Calculated properties

transition-state theory on ωB97M(2)//PBE0-D3(BJ) run on gas-phase reaction InH2(OSiMe3) → InH + SiMe3(OH) (remark: not checked against measurements) finished: log10 of the HPL rate constant k∞ in s⁻¹ at 200 °C = -7.5, log10 of the HPL rate constant k∞ in s⁻¹ at 300 °C = -3.8, log10 of the HPL rate constant k∞ in s⁻¹ at 400 °C = -1.2
PBE0-D3(BJ)//ωB97X-D3(BJ) run on gaseous Sc(NH2)3, name: triamidoscandium (remark: not checked against measurements; the ion is at best metastable) finished: adiabatic electron affinity = 0.11 eV, vertical detachment energy of the anion = 0.42 eV
HSE run on AuCu3-type Sn₃Y, after r2SCAN structural relaxation finished: ⟨vF⟩ = 11.7 ×10⁵ m/s
harmonic transition-state theory on optB88-vdW//rev-vdW-DF2 run on the reaction MoO2Cl* → MoO2* + Cl* on Mo(321) (remark: the same calculation in rev-vdW-DF2 missed its lab check on barriers) finished: log10 of the rate constant of the forward reaction in s⁻¹ at 200 °C = 10.3, log10 of the rate constant of the forward reaction in s⁻¹ at 300 °C = 10.7, log10 of the rate constant of the forward reaction in s⁻¹ at 400 °C = 11.0, 300 °C reverse rate constant per site at unit coverages, log10(k/s⁻¹) = 2.7
r²SCAN run on amorphous oxide with a metal composition of In:Ga:Zn = 1:3:6, O atom (bonded to 2 Ga and 2 Zn; to 2 Ga and 1 Zn without the defect; 3.43 Å from the defect) at an O vacancy (charge +2; the missing O was bonded to 1 Ga and 3 Zn; nearest metals Zn at 2.0 Å, Zn at 2.5 Å, Zn at 2.7 Å, Ga at 2.8 Å and Ga at 3.1 Å) (remark: not checked against measurements; a learned potential made the glass; includes a lasting rearrangement of the glass; without the cell's charged background, about 0.2 eV higher per unit of positive charge; with the core hole its sign may differ) finished: initial-state O 1s core-level shift (CLS) from the mean O binding energy in the defect-free film = 0.41 eV, initial-state contribution to the O 1s binding energy shift, referenced to the same atom with no defect present = 0.04 eV
r²SCAN+rVV10 run on a free-standing (110) film of 4 cation layers cut from rutile (P42/mnm) TiO2, at +2% biaxial strain, bare (remark: not checked against measurements; the k-mesh can miss a band edge) finished: electron affinity (EA) based on the bulk conduction band edge, averaged over the top and bottom surfaces = 5.08 eV
r²SCAN+rVV10 run on Ir(111) with 8.8 F per nm² on its terrace, etch step *IrF4 + *F → IrF5(g) (the Ir is an adatom, and takes F from the terrace), 1.02 nm² cell (remark: its electronic state is in doubt) finished: q_Bader(F, reacting atom) at the TS = -0.57 e
r²SCAN run on a-InGaO (In:Ga = 3:1), In atom (bonded to 5 O; to 6 O without the defect; 2.55 Å from the defect) at an O vacancy holding one H (charge -1; as H on metal; the missing O was bonded to 3 In and 1 Ga; nearest metals In at 2.0 Å, Ga at 2.1 Å, In at 2.5 Å, In at 3.3 Å and In at 3.6 Å) (remark: such values missed their lab check, which had only other elements; a learned potential made the glass; it may ionize in a larger cell; metals trap two of the electrons, and in HSE06 such forms are almost never as stable as charge +1; includes a lasting rearrangement of the glass) finished: ¹¹⁵In quadrupolar coupling constant C_Q = 206 MHz, quadrupolar asymmetry parameter ηQ = 0.73